Simulation summary

| Formula | Space group | Case | expt. | Method | Remark | Result |
|---|---|---|---|---|---|---|
| orthorhombic AsN3Zn2 | No. 36 | temperature: 300 | - | Boltzmann equation in PET-MAD, on a structure that the potential relaxed and DFT didn't | - | mean phonon thermal conductivity κph at 300 K from the Peierls-Boltzmann equation with a learned interatomic potential 40.88 W/mK; κL along the highest-κL direction (BTE, MLIP, 300 K) 42.37 W/mK; lattice contribution to the thermal conductivity at 300 K, minimized over direction (Boltzmann equation, ML interatomic potential) 39.72 W/mK; max-to-min anisotropy ratio of the phonon thermal conductivity at 300 K from BTE calculations with a machine-learned force field 1.07; average isotopically pure lattice thermal conductivity at 300 K (BTE, machine-learning potential) 42.90 W/mK; mode-averaged relative phonon linewidth ⟨Γ/ω⟩ (MLFF + BTE, 300 K) 0.92 % |
| hexagonal Au4Ga3InO8 | No. 194 | temperature: 300, grain: 50 | - | Boltzmann equation in PET-MAD, on a structure that the potential relaxed and DFT didn't | - | mean phonon thermal conductivity κph at 300 K from the Peierls-Boltzmann equation with a learned interatomic potential 12.43 W/mK; κL along the highest-κL direction (BTE, MLIP, 300 K) 18.79 W/mK; lattice contribution to the thermal conductivity at 300 K, minimized over direction (Boltzmann equation, ML interatomic potential) 9.25 W/mK; max-to-min anisotropy ratio of the phonon thermal conductivity at 300 K from BTE calculations with a machine-learned force field 2.03; average isotopically pure lattice thermal conductivity at 300 K (BTE, machine-learning potential) 12.77 W/mK; mode-averaged relative phonon linewidth ⟨Γ/ω⟩ (MLFF + BTE, 300 K) 1.82 % |
| MgNiO2 | I41/amd | temperature: 300 | - | Boltzmann equation in PET-OMat, on a structure that the potential relaxed and DFT didn't | - | mean phonon thermal conductivity κph at 300 K from the Peierls-Boltzmann equation with a learned interatomic potential 26.83 W/mK; κL along the highest-κL direction (BTE, MLIP, 300 K) 27.35 W/mK; lattice contribution to the thermal conductivity at 300 K, minimized over direction (Boltzmann equation, ML interatomic potential) 25.80 W/mK; max-to-min anisotropy ratio of the phonon thermal conductivity at 300 K from BTE calculations with a machine-learned force field 1.06; average isotopically pure lattice thermal conductivity at 300 K (BTE, machine-learning potential) 27.40 W/mK; mode-averaged relative phonon linewidth ⟨Γ/ω⟩ (MLFF + BTE, 300 K) 1.43 % |
| BaCa2Sn3Te3O18 | P312 | temperature: 300 | - | Boltzmann equation in PET-MAD, on a structure that the potential relaxed and DFT didn't | - | mean phonon thermal conductivity κph at 300 K from the Peierls-Boltzmann equation with a learned interatomic potential 6.23 W/mK; κL along the highest-κL direction (BTE, MLIP, 300 K) 8.19 W/mK; lattice contribution to the thermal conductivity at 300 K, minimized over direction (Boltzmann equation, ML interatomic potential) 2.30 W/mK; max-to-min anisotropy ratio of the phonon thermal conductivity at 300 K from BTE calculations with a machine-learned force field 3.56; average isotopically pure lattice thermal conductivity at 300 K (BTE, machine-learning potential) 6.36 W/mK; mode-averaged relative phonon linewidth ⟨Γ/ω⟩ (MLFF + BTE, 300 K) 0.94 % |
| tetragonal O5TaV | No. 85 | temperature: 300 | - | Boltzmann equation in PET-MAD, on a structure that the potential relaxed and DFT didn't | - | mean phonon thermal conductivity κph at 300 K from the Peierls-Boltzmann equation with a learned interatomic potential 5.92 W/mK; κL along the highest-κL direction (BTE, MLIP, 300 K) 6.23 W/mK; lattice contribution to the thermal conductivity at 300 K, minimized over direction (Boltzmann equation, ML interatomic potential) 5.29 W/mK; max-to-min anisotropy ratio of the phonon thermal conductivity at 300 K from BTE calculations with a machine-learned force field 1.18; average isotopically pure lattice thermal conductivity at 300 K (BTE, machine-learning potential) 5.92 W/mK; mode-averaged relative phonon linewidth ⟨Γ/ω⟩ (MLFF + BTE, 300 K) 2.33 % |
| CaSnO3 | R-3 | temperature: 300 | CaSnO3 (Pnma): thermal conductivity 0.03 W/(cm K), or 3 W/(m K) (ceramic, 337.4 K, sample density 5.08 g/cm3, water absorption 0.57%, longitudinal heat flow) | Boltzmann equation in PET-MAD, on a structure that the potential relaxed and DFT didn't | - | mean phonon thermal conductivity κph at 300 K from the Peierls-Boltzmann equation with a learned interatomic potential 11.65 W/mK; κL along the highest-κL direction (BTE, MLIP, 300 K) 12.78 W/mK; lattice contribution to the thermal conductivity at 300 K, minimized over direction (Boltzmann equation, ML interatomic potential) 9.38 W/mK; max-to-min anisotropy ratio of the phonon thermal conductivity at 300 K from BTE calculations with a machine-learned force field 1.36; average isotopically pure lattice thermal conductivity at 300 K (BTE, machine-learning potential) 11.83 W/mK; mode-averaged relative phonon linewidth ⟨Γ/ω⟩ (MLFF + BTE, 300 K) 1.52 % |
| orthorhombic PdPtS2 | No. 47 | temperature: 300 | - | Boltzmann equation in PET-MAD, on a structure that the potential relaxed and DFT didn't | - | mean phonon thermal conductivity κph at 300 K from the Peierls-Boltzmann equation with a learned interatomic potential 42.81 W/mK; κL along the highest-κL direction (BTE, MLIP, 300 K) 54.23 W/mK; lattice contribution to the thermal conductivity at 300 K, minimized over direction (Boltzmann equation, ML interatomic potential) 35.28 W/mK; max-to-min anisotropy ratio of the phonon thermal conductivity at 300 K from BTE calculations with a machine-learned force field 1.54; average isotopically pure lattice thermal conductivity at 300 K (BTE, machine-learning potential) 45.51 W/mK; mode-averaged relative phonon linewidth ⟨Γ/ω⟩ (MLFF + BTE, 300 K) 0.32 % |
| trigonal As3CaCoFeTiW | No. 156 | temperature: 300 | - | Boltzmann equation in PET-MAD, on a structure that the potential relaxed and DFT didn't | - | mean phonon thermal conductivity κph at 300 K from the Peierls-Boltzmann equation with a learned interatomic potential 9.18 W/mK; κL along the highest-κL direction (BTE, MLIP, 300 K) 11.78 W/mK; lattice contribution to the thermal conductivity at 300 K, minimized over direction (Boltzmann equation, ML interatomic potential) 3.99 W/mK; max-to-min anisotropy ratio of the phonon thermal conductivity at 300 K from BTE calculations with a machine-learned force field 2.95; average isotopically pure lattice thermal conductivity at 300 K (BTE, machine-learning potential) 9.26 W/mK; mode-averaged relative phonon linewidth ⟨Γ/ω⟩ (MLFF + BTE, 300 K) 0.66 % |
| monoclinic Cs4K2O7Ti2 | No. 14 | temperature: 300 | - | Boltzmann equation in PET-MAD, on a structure that the potential relaxed and DFT didn't | - | mean phonon thermal conductivity κph at 300 K from the Peierls-Boltzmann equation with a learned interatomic potential 0.54 W/mK; κL along the highest-κL direction (BTE, MLIP, 300 K) 0.60 W/mK; lattice contribution to the thermal conductivity at 300 K, minimized over direction (Boltzmann equation, ML interatomic potential) 0.44 W/mK; max-to-min anisotropy ratio of the phonon thermal conductivity at 300 K from BTE calculations with a machine-learned force field 1.36; average isotopically pure lattice thermal conductivity at 300 K (BTE, machine-learning potential) 0.54 W/mK; mode-averaged relative phonon linewidth ⟨Γ/ω⟩ (MLFF + BTE, 300 K) 6.85 % |
| tetragonal Cu2NiSe4W | No. 111 | temperature: 300 | - | Boltzmann equation in PET-MAD, on a structure that the potential relaxed and DFT didn't | - | mean phonon thermal conductivity κph at 300 K from the Peierls-Boltzmann equation with a learned interatomic potential 5.98 W/mK; κL along the highest-κL direction (BTE, MLIP, 300 K) 6.06 W/mK; lattice contribution to the thermal conductivity at 300 K, minimized over direction (Boltzmann equation, ML interatomic potential) 5.84 W/mK; max-to-min anisotropy ratio of the phonon thermal conductivity at 300 K from BTE calculations with a machine-learned force field 1.04; average isotopically pure lattice thermal conductivity at 300 K (BTE, machine-learning potential) 6.05 W/mK; mode-averaged relative phonon linewidth ⟨Γ/ω⟩ (MLFF + BTE, 300 K) 1.79 % |
| AgBe2AlO4 | P-3m1 | temperature: 300 | - | Boltzmann equation in PET-MAD, on a structure that the potential relaxed and DFT didn't | - | mean phonon thermal conductivity κph at 300 K from the Peierls-Boltzmann equation with a learned interatomic potential 65.51 W/mK; κL along the highest-κL direction (BTE, MLIP, 300 K) 87.11 W/mK; lattice contribution to the thermal conductivity at 300 K, minimized over direction (Boltzmann equation, ML interatomic potential) 22.31 W/mK; max-to-min anisotropy ratio of the phonon thermal conductivity at 300 K from BTE calculations with a machine-learned force field 3.90; average isotopically pure lattice thermal conductivity at 300 K (BTE, machine-learning potential) 67.70 W/mK; mode-averaged relative phonon linewidth ⟨Γ/ω⟩ (MLFF + BTE, 300 K) 0.50 % |
| K5NaNi4O8 | Amm2 | temperature: 300 | - | Boltzmann equation in PET-OMat, on a structure that the potential relaxed and DFT didn't | - | mean phonon thermal conductivity κph at 300 K from the Peierls-Boltzmann equation with a learned interatomic potential 2.34 W/mK; κL along the highest-κL direction (BTE, MLIP, 300 K) 3.48 W/mK; lattice contribution to the thermal conductivity at 300 K, minimized over direction (Boltzmann equation, ML interatomic potential) 1.40 W/mK; max-to-min anisotropy ratio of the phonon thermal conductivity at 300 K from BTE calculations with a machine-learned force field 2.48; average isotopically pure lattice thermal conductivity at 300 K (BTE, machine-learning potential) 2.36 W/mK; mode-averaged relative phonon linewidth ⟨Γ/ω⟩ (MLFF + BTE, 300 K) 2.83 % |
| orthorhombic PdSSn | No. 29 | temperature: 300 | - | Boltzmann equation in PET-MAD, on a structure that the potential relaxed and DFT didn't | - | mean phonon thermal conductivity κph at 300 K from the Peierls-Boltzmann equation with a learned interatomic potential 10.60 W/mK; κL along the highest-κL direction (BTE, MLIP, 300 K) 11.69 W/mK; lattice contribution to the thermal conductivity at 300 K, minimized over direction (Boltzmann equation, ML interatomic potential) 9.19 W/mK; max-to-min anisotropy ratio of the phonon thermal conductivity at 300 K from BTE calculations with a machine-learned force field 1.27; average isotopically pure lattice thermal conductivity at 300 K (BTE, machine-learning potential) 10.98 W/mK; mode-averaged relative phonon linewidth ⟨Γ/ω⟩ (MLFF + BTE, 300 K) 0.60 % |
| tetragonal AlCu2GaSe4 | No. 115 | temperature: 300 | - | Boltzmann equation in PET-MAD, on a structure that the potential relaxed and DFT didn't | - | mean phonon thermal conductivity κph at 300 K from the Peierls-Boltzmann equation with a learned interatomic potential 6.53 W/mK; κL along the highest-κL direction (BTE, MLIP, 300 K) 7.03 W/mK; lattice contribution to the thermal conductivity at 300 K, minimized over direction (Boltzmann equation, ML interatomic potential) 5.53 W/mK; max-to-min anisotropy ratio of the phonon thermal conductivity at 300 K from BTE calculations with a machine-learned force field 1.27; average isotopically pure lattice thermal conductivity at 300 K (BTE, machine-learning potential) 6.62 W/mK; mode-averaged relative phonon linewidth ⟨Γ/ω⟩ (MLFF + BTE, 300 K) 2.06 % |
| LaLuV2O6 | Pmc21 | temperature: 300 | - | Boltzmann equation in PET-OMat, on a structure that the potential relaxed and DFT didn't | - | mean phonon thermal conductivity κph at 300 K from the Peierls-Boltzmann equation with a learned interatomic potential 2.89 W/mK; κL along the highest-κL direction (BTE, MLIP, 300 K) 3.33 W/mK; lattice contribution to the thermal conductivity at 300 K, minimized over direction (Boltzmann equation, ML interatomic potential) 2.36 W/mK; max-to-min anisotropy ratio of the phonon thermal conductivity at 300 K from BTE calculations with a machine-learned force field 1.41; average isotopically pure lattice thermal conductivity at 300 K (BTE, machine-learning potential) 2.89 W/mK; mode-averaged relative phonon linewidth ⟨Γ/ω⟩ (MLFF + BTE, 300 K) 3.03 % |
| cubic mercury ferrite | No. 227 | temperature: 300, grain: 50 | - | Boltzmann equation in PET-OMat, on a structure that the potential relaxed and DFT didn't | without scattering by spins | mean phonon thermal conductivity κph at 300 K from the Peierls-Boltzmann equation with a learned interatomic potential 3.25 W/mK; κL along the highest-κL direction (BTE, MLIP, 300 K) 3.25 W/mK; lattice contribution to the thermal conductivity at 300 K, minimized over direction (Boltzmann equation, ML interatomic potential) 3.25 W/mK; max-to-min anisotropy ratio of the phonon thermal conductivity at 300 K from BTE calculations with a machine-learned force field 1.00; average isotopically pure lattice thermal conductivity at 300 K (BTE, machine-learning potential) 3.26 W/mK; lattice thermal conductivity along the a axis at 300 K from the Boltzmann transport equation with a machine learning interatomic potential 3.25 W/mK |
| Zn2NI | Pbca | temperature: 300 | - | Boltzmann equation in PET-MAD, on a structure that the potential relaxed and DFT didn't | - | mean phonon thermal conductivity κph at 300 K from the Peierls-Boltzmann equation with a learned interatomic potential 1.29 W/mK; κL along the highest-κL direction (BTE, MLIP, 300 K) 1.47 W/mK; lattice contribution to the thermal conductivity at 300 K, minimized over direction (Boltzmann equation, ML interatomic potential) 1.18 W/mK; max-to-min anisotropy ratio of the phonon thermal conductivity at 300 K from BTE calculations with a machine-learned force field 1.24; average isotopically pure lattice thermal conductivity at 300 K (BTE, machine-learning potential) 1.39 W/mK; mode-averaged relative phonon linewidth ⟨Γ/ω⟩ (MLFF + BTE, 300 K) 7.22 % |
| orthorhombic Al4P4SZn | No. 44 | temperature: 300, grain: 20 | - | Boltzmann equation in PET-MAD, on a structure that the potential relaxed and DFT didn't | - | mean phonon thermal conductivity κph at 300 K from the Peierls-Boltzmann equation with a learned interatomic potential 16.05 W/mK; κL along the highest-κL direction (BTE, MLIP, 300 K) 20.27 W/mK; lattice contribution to the thermal conductivity at 300 K, minimized over direction (Boltzmann equation, ML interatomic potential) 8.69 W/mK; max-to-min anisotropy ratio of the phonon thermal conductivity at 300 K from BTE calculations with a machine-learned force field 2.33; average isotopically pure lattice thermal conductivity at 300 K (BTE, machine-learning potential) 16.33 W/mK; mode-averaged relative phonon linewidth ⟨Γ/ω⟩ (MLFF + BTE, 300 K) 0.80 % |
| orthorhombic Ga2KTe3Tl | No. 63 | temperature: 300 | - | Boltzmann equation in PET-MAD, on a structure that the potential relaxed and DFT didn't | - | mean phonon thermal conductivity κph at 300 K from the Peierls-Boltzmann equation with a learned interatomic potential 0.51 W/mK; κL along the highest-κL direction (BTE, MLIP, 300 K) 0.53 W/mK; lattice contribution to the thermal conductivity at 300 K, minimized over direction (Boltzmann equation, ML interatomic potential) 0.47 W/mK; max-to-min anisotropy ratio of the phonon thermal conductivity at 300 K from BTE calculations with a machine-learned force field 1.14; average isotopically pure lattice thermal conductivity at 300 K (BTE, machine-learning potential) 0.51 W/mK; mode-averaged relative phonon linewidth ⟨Γ/ω⟩ (MLFF + BTE, 300 K) 3.70 % |
| LaAlTeO6 | P312 | temperature: 300 | - | Boltzmann equation in PET-MAD, on a structure that the potential relaxed and DFT didn't | - | mean phonon thermal conductivity κph at 300 K from the Peierls-Boltzmann equation with a learned interatomic potential 8.46 W/mK; κL along the highest-κL direction (BTE, MLIP, 300 K) 8.70 W/mK; lattice contribution to the thermal conductivity at 300 K, minimized over direction (Boltzmann equation, ML interatomic potential) 7.97 W/mK; max-to-min anisotropy ratio of the phonon thermal conductivity at 300 K from BTE calculations with a machine-learned force field 1.09; average isotopically pure lattice thermal conductivity at 300 K (BTE, machine-learning potential) 8.50 W/mK; mode-averaged relative phonon linewidth ⟨Γ/ω⟩ (MLFF + BTE, 300 K) 1.14 % |
| monoclinic ordered Mg0.5Cd0.5Sb | No. 14 | temperature: 300 | - | Boltzmann equation in PET-MAD, on a structure that the potential relaxed and DFT didn't | - | mean phonon thermal conductivity κph at 300 K from the Peierls-Boltzmann equation with a learned interatomic potential 1.27 W/mK; κL along the highest-κL direction (BTE, MLIP, 300 K) 1.40 W/mK; lattice contribution to the thermal conductivity at 300 K, minimized over direction (Boltzmann equation, ML interatomic potential) 1.11 W/mK; max-to-min anisotropy ratio of the phonon thermal conductivity at 300 K from BTE calculations with a machine-learned force field 1.26; average isotopically pure lattice thermal conductivity at 300 K (BTE, machine-learning potential) 1.27 W/mK; mode-averaged relative phonon linewidth ⟨Γ/ω⟩ (MLFF + BTE, 300 K) 3.60 % |
| rhombohedral AgCu3NiO12Ta3 | No. 148 | temperature: 300 | - | Boltzmann equation in PET-OMat, on a structure that the potential relaxed and DFT didn't | - | mean phonon thermal conductivity κph at 300 K from the Peierls-Boltzmann equation with a learned interatomic potential 3.97 W/mK; κL along the highest-κL direction (BTE, MLIP, 300 K) 4.22 W/mK; lattice contribution to the thermal conductivity at 300 K, minimized over direction (Boltzmann equation, ML interatomic potential) 3.85 W/mK; max-to-min anisotropy ratio of the phonon thermal conductivity at 300 K from BTE calculations with a machine-learned force field 1.10; average isotopically pure lattice thermal conductivity at 300 K (BTE, machine-learning potential) 4.00 W/mK; mode-averaged relative phonon linewidth ⟨Γ/ω⟩ (MLFF + BTE, 300 K) 2.56 % |
| orthorhombic Bi2Rb3Y | No. 72 | temperature: 300 | - | Boltzmann equation in PET-MAD, on a structure that the potential relaxed and DFT didn't | - | mean phonon thermal conductivity κph at 300 K from the Peierls-Boltzmann equation with a learned interatomic potential 0.58 W/mK; κL along the highest-κL direction (BTE, MLIP, 300 K) 0.85 W/mK; lattice contribution to the thermal conductivity at 300 K, minimized over direction (Boltzmann equation, ML interatomic potential) 0.41 W/mK; max-to-min anisotropy ratio of the phonon thermal conductivity at 300 K from BTE calculations with a machine-learned force field 2.10; average isotopically pure lattice thermal conductivity at 300 K (BTE, machine-learning potential) 0.58 W/mK; mode-averaged relative phonon linewidth ⟨Γ/ω⟩ (MLFF + BTE, 300 K) 3.01 % |
| cubic BiCs3Te3 | No. 198 | temperature: 300 | - | Boltzmann equation in PET-MAD, on a structure that the potential relaxed and DFT didn't | - | mean phonon thermal conductivity κph at 300 K from the Peierls-Boltzmann equation with a learned interatomic potential 0.15 W/mK; κL along the highest-κL direction (BTE, MLIP, 300 K) 0.15 W/mK; lattice contribution to the thermal conductivity at 300 K, minimized over direction (Boltzmann equation, ML interatomic potential) 0.15 W/mK; max-to-min anisotropy ratio of the phonon thermal conductivity at 300 K from BTE calculations with a machine-learned force field 1.00; average isotopically pure lattice thermal conductivity at 300 K (BTE, machine-learning potential) 0.15 W/mK; mode-averaged relative phonon linewidth ⟨Γ/ω⟩ (MLFF + BTE, 300 K) 6.26 % |